Calculated properties

Formula; Symmetry; Theory; Relative change in magnetic moment per unit volumetric strain, (dM/M)/(dV/V); Bulk modulus of elasticity [GPa]
La4SnP2; Cmcm; r2SCAN+rVV10; 0.72; 59.5
Sr6TaO8; Fm-3m; r²SCAN; -0.05; 87.7
La3Si2; P4/mbm; r²SCAN; 1.02; 58.1
MnRh2Ga3; P4/mmm; r²SCAN; 1.38; 151